{"compound": "Co7Al", "space_group": "Fm-3m", "method": "PBEsol+DMFT", "highest long-lived on-site d-electron moment in the paramagnetic (PM) phase [Bohr magnetons]": 0.736, "highest instantaneous on-site magnetic moment of the d electrons [Bohr magnetons]": 1.651}